r²SCAN+SOC run on IrZr(001) slab (Cmcm, #63), 8.6 Å film finished: vacuum work function = 4.2 eV
PET-OMAD-S (machine-learned potential) run on Hg8Be2Se6TeS3 (C2, #5) finished: frequency of the highest optical mode at Γ in the computed cell = 483.2 cm^-1, energy of mixing ΔE_mix (reference states: BeHg4Se3Te2 and BeHg4Se3S2, both in space group Imm2) = 6.233 meV atom⁻¹
r²SCAN+SOC run on B2 cobalt monoaluminide, zinc substitutional on aluminum, 1 in 16 finished: substitution energy E_sub = 1.1 eV
DFT (PBEsol) run on Sc2O(11-20) slab (P-3m1, #164), 8.0 Å film finished: mean density of states in a window of roughly ±0.2 eV centred on EF = 1.007 states/eV per atom
r²SCAN+SOC run on Ta2Mo3 (R-3m), (0001) surface, 18.5 Å film finished: γ_surf = 3.7 J/m^2
r2SCAN meta-GGA run on CuPt3Ba2Ge4 (P-4m2, #115) finished: cell length a = 4.519 Å, cell length c = 10.14 Å
r²SCAN+rVV10 run on Sn2Ag3Ni3(11-20) slab (R-3m, #166), 4.3 Å film finished: vacuum work function = 4.3 eV
r2SCAN meta-GGA run on Pd12W(001) slab (Im-3, #204), 11.0 Å film finished: vacuum work function = 4.9 eV
DFT (PBEsol) run on Mn2SrSb2 (P-3m1, #164) finished: maximum local spin moment = 3.768 μ_B
DFT (PBEsol) run on SnAuLaCa (F-43m, #216), antimony substitutional on tin, 1 in 8 (remark: doubtful) finished: M_tot per cell = 0.222 μ_B, maximum local spin moment = 0.009 μ_B
SevenNet-l3i5 (machine-learned potential) run on Nb5Si3 (Fmmm), Y substituting for Nb (site 3 of 3), 1 in 20 finished: substitution energy E_sub = 0.2 eV
DFT (PBEsol) run on rock-salt caesium chloride finished: theoretical band gap = 4.9 eV [measured: CsCl (Pm-3m): band gap 8.3 eV]
HSEsol run on Ca2MgO3 (Immm), (001) surface, 9.8 Å film finished: EA = 0.9 eV
HSE06 hybrid DFT run on InGaPSb (P3m1), Sn substituting for P, 1 in 9 finished: substitution energy E_sub = 1.7 eV
MS-PBEl run on CrB-type GaLa(100) slab, 4.5 Å film finished: vacuum work function = 2.5 eV
SOGGA run on Cu2CdGeSSe3 (P1), Hg substituting for Cd, 1 in 5 (remark: doubtful: it includes the strain energy of another functional's geometry) finished: substitution energy E_sub = 0.7 eV